DFT results

WSe2 [P6_3/mmc, no. 194], 2H, uniaxial tensile stress along [10-10] by optB88-vdW → true tensile stress (at 1% tensile strain) 1.66 GPa, true tensile stress (at 2.5% tensile strain) 3.98 GPa, true tensile stress (at 5% tensile strain) 7.41 GPa, true tensile stress (at 7.5% tensile strain) 10.4 GPa, true tensile stress (at 10% tensile strain) 12.9 GPa, true tensile stress (at 12.5% tensile strain) 15.0 GPa
PtAl2 [Fm-3m, no. 225], fluorite structure, uniaxial tension along [221], all other stress components relaxed by r2SCAN meta-GGA → true tensile stress (at 1% tensile strain) 1.33 GPa, true tensile stress (at 2.5% tensile strain) 3.22 GPa, true tensile stress (at 5% tensile strain) 6.57 GPa, true tensile stress (at 7.5% tensile strain) 9.44 GPa, true tensile stress (at 10% tensile strain) 11.4 GPa
TaN [P-62m, no. 189], ε polymorph, pulled along [0001] with the five other stress components held at zero by r2SCAN meta-GGA (remark: past the first instability in r2SCAN) → true tensile stress (at 35% tensile strain) 79.1 GPa, true tensile stress (at 37.5% tensile strain) 78.4 GPa, true tensile stress (at 40% tensile strain) 77.1 GPa
TiSi2 [P6_222, no. 180], C40 phase, under uniaxial tensile stress along [0001] by RPBE → true tensile stress (at 1% tensile strain) 3.53 GPa, true tensile stress (at 2.5% tensile strain) 8.42 GPa, true tensile stress (at 5% tensile strain) 15.4 GPa, true tensile stress (at 7.5% tensile strain) 21.0 GPa, true tensile stress (at 10% tensile strain) 25.3 GPa
NiGe [Pnma], MnP-type structure, axes b < a < c, in tension along [001], other stresses relaxed by RPBE → true tensile stress (at 10.6% tensile strain) 6.45 GPa, true tensile stress (at 11.2% tensile strain) 1.54 GPa, true tensile stress (at 12.5% tensile strain) 2.26 GPa
MoS2 [P6_3/mmc, no. 194], 2H, uniaxial tensile stress along [10-10] by r2SCAN+rVV10 → true tensile stress (at 15% tensile strain) 21.3 GPa, true tensile stress (at 17.5% tensile strain) 23.1 GPa, true tensile stress (at 20% tensile strain) 24.6 GPa, true tensile stress (at 22.5% tensile strain) 25.5 GPa, true tensile stress (at 25% tensile strain) 26.0 GPa, true tensile stress (at 27.5% tensile strain) 25.9 GPa
CuPd [Pm-3m], in tension along [111], other stresses relaxed by r2SCAN meta-GGA → true tensile stress (at 1% tensile strain) 2.27 GPa, true tensile stress (at 2.5% tensile strain) 5.22 GPa, true tensile stress (at 5% tensile strain) 9.17 GPa, true tensile stress (at 7.5% tensile strain) 12.1 GPa
SiO2 [P4_12_12, no. 92], tetragonal α-cristobalite, [110] tension, other five stress components relaxed by RPBE (remark: past the first instability in r2SCAN) → true tensile stress (at 32.5% tensile strain) 37.2 GPa, true tensile stress (at 35% tensile strain) 40.9 GPa, true tensile stress (at 37.5% tensile strain) 44.6 GPa, true tensile stress (at 40% tensile strain) 48.1 GPa, true tensile stress (at 42.5% tensile strain) 51.4 GPa, true tensile stress (at 45% tensile strain) 54.2 GPa
RhAl [Pm-3m, no. 221], tensile loading in the [111] direction, uniaxial stress state by GGA-PBEsol → true tensile stress (at 15% tensile strain) 21.1 GPa
Mo [Im-3m, no. 229], ordered alloy with rhenium at a site fraction x = 1/16 on the molybdenum sublattice, neutral Mo15Re supercell, space group Pm-3m, uniaxial tension along [100], transverse stresses relaxed by GGA-PBEsol → true tensile stress (at 1% tensile strain) 3.99 GPa, true tensile stress (at 2.5% tensile strain) 9.67 GPa, true tensile stress (at 5% tensile strain) 17.7 GPa, true tensile stress (at 7.5% tensile strain) 23.4 GPa, true tensile stress (at 10% tensile strain) 27.4 GPa, true tensile stress (at 11.2% tensile strain) 28.5 GPa
Pd2Si [P-62m, no. 189], Fe2P-type, uniaxial tension along [10-10], other stress components relaxed by r2SCAN meta-GGA (remark: past the first instability in r2SCAN) → true tensile stress (at 50% tensile strain) 15.2 GPa, true tensile stress (at 52.5% tensile strain) 15.0 GPa, true tensile stress (at 55% tensile strain) 14.8 GPa
Cu [Fm-3m, no. 225], ordered alloy with arsenic at a site fraction x = 1/16 on the copper sublattice, Cu15As, no net charge, symmetry Im-3m, stretched along [110], other stresses zero by RPBE → true tensile stress (at 8.8% tensile strain) 3.84 GPa, true tensile stress (at 10% tensile strain) 3.53 GPa
ZrO2 [P2_1/c, no. 14], tensile loading ∥ [010], lateral and shear stresses relaxed, baddeleyite structure, a < b < c, monoclinic angle β = 99° by GGA-PBEsol → true tensile stress (at 1% tensile strain) 2.50 GPa, true tensile stress (at 2.5% tensile strain) 6.42 GPa, true tensile stress (at 5% tensile strain) 13.1 GPa, true tensile stress (at 7.5% tensile strain) 19.3 GPa, true tensile stress (at 8.8% tensile strain) 21.9 GPa, true tensile stress (at 10% tensile strain) 24.1 GPa
WC [P-6m2, no. 187], WC prototype, tensile loading in the [0001] direction at fixed hydrostatic pressure P = 8 GPa, other stresses relaxed, stress and strain referenced to equilibrium at P by RPBE → true tensile stress (at 1% tensile strain) 8.81 GPa, true tensile stress (at 2.5% tensile strain) 21.2 GPa, true tensile stress (at 5% tensile strain) 39.8 GPa, true tensile stress (at 7.5% tensile strain) 55.6 GPa, true tensile stress (at 10% tensile strain) 69.2 GPa, true tensile stress (at 12.5% tensile strain) 80.8 GPa
NaCl [Fm-3m], in tension along [111], other stresses relaxed by r2SCAN meta-GGA (remark: past the first instability in r2SCAN) → true tensile stress (at 22.5% tensile strain) 8.26 GPa, true tensile stress (at 25% tensile strain) 9.00 GPa, true tensile stress (at 27.5% tensile strain) 9.72 GPa, true tensile stress (at 30% tensile strain) 10.3 GPa, true tensile stress (at 32.5% tensile strain) 10.9 GPa, true tensile stress (at 35% tensile strain) 11.4 GPa
NbSi2 [P6_222, no. 180], C40 phase, under uniaxial tensile stress along [0001] by GGA-PBEsol → true tensile stress (at 15% tensile strain) 35.1 GPa
BeSe [F-43m, no. 216], tensile loading in the [110] direction, uniaxial stress state by GGA-PBEsol → true tensile stress (at 1% tensile strain) 1.33 GPa, true tensile stress (at 2.5% tensile strain) 3.19 GPa, true tensile stress (at 5% tensile strain) 5.93 GPa, true tensile stress (at 7.5% tensile strain) 8.28 GPa, true tensile stress (at 10% tensile strain) 10.3 GPa, true tensile stress (at 12.5% tensile strain) 11.9 GPa
TiO2 [I4_1/amd, no. 141], anatase, [001] tension, other stress components zero by GGA-PBEsol (remark: past the first instability in r2SCAN) → true tensile stress (at 17.5% tensile strain) 16.0 GPa, true tensile stress (at 20% tensile strain) 17.2 GPa, true tensile stress (at 22.5% tensile strain) 17.7 GPa, true tensile stress (at 25% tensile strain) 17.4 GPa, true tensile stress (at 27.5% tensile strain) 16.4 GPa
LiF [Fm-3m, no. 225], tensile loading in the [100] direction, uniaxial stress state by r2SCAN meta-GGA → true tensile stress (at 1% tensile strain) 1.15 GPa, true tensile stress (at 2.5% tensile strain) 2.67 GPa, true tensile stress (at 5% tensile strain) 4.55 GPa, true tensile stress (at 7.5% tensile strain) 5.79 GPa
W [Im-3m, no. 229], ordered alloy with osmium at a site fraction x = 1/16 on the tungsten sublattice, neutral W15Os supercell, space group Pm-3m, uniaxial tension along [100], transverse stresses relaxed by GGA-PBEsol → true tensile stress (at 1% tensile strain) 3.88 GPa, true tensile stress (at 2.5% tensile strain) 9.14 GPa, true tensile stress (at 5% tensile strain) 16.5 GPa, true tensile stress (at 7.5% tensile strain) 22.3 GPa, true tensile stress (at 10% tensile strain) 25.6 GPa, true tensile stress (at 11.7% tensile strain) 26.1 GPa
Ge [P6_3/mmc, no. 194], hexagonal-diamond structure, in tension along [0001], other stresses relaxed by r2SCAN meta-GGA → true tensile stress (at 15% tensile strain) 14.5 GPa, true tensile stress (at 17.5% tensile strain) 14.6 GPa, true tensile stress (at 20% tensile strain) 14.4 GPa, true tensile stress (at 22.5% tensile strain) 13.3 GPa
BN [P63mc], wurtzite structure, in tension along [2-1-10], other stresses relaxed by RPBE (remark: past the first instability in r2SCAN) → true tensile stress (at 17.5% tensile strain) 83.0 GPa, true tensile stress (at 20% tensile strain) 85.6 GPa, true tensile stress (at 22.5% tensile strain) 86.3 GPa, true tensile stress (at 25% tensile strain) 85.6 GPa, true tensile stress (at 27.5% tensile strain) 83.2 GPa
HfN [Fm-3m, no. 225], tensile loading in the [110] direction, uniaxial stress state by GGA-PBEsol → true tensile stress (at 15% tensile strain) 40.3 GPa, true tensile stress (at 17.5% tensile strain) 43.7 GPa
Ru [P6_3/mmc, no. 194], ordered alloy with titanium at a site fraction x = 1/16 on the ruthenium sublattice, P-6m2 Ru15Ti cell, zero net charge, [0001] tensile loading, transverse and shear stresses relaxed by RPBE → true tensile stress (at 15% tensile strain) 31.9 GPa